CH3CH(CH3)CH3 adsorbed on N-terminated ε-TaN(10-11) by rev-vdW-DF2 => shortest bond from adsorbate C to surface Ta 2.67 Å, shortest bond from adsorbate H to surface Ta 2.22 Å, C-C bond length within the adsorbate 1.53 Å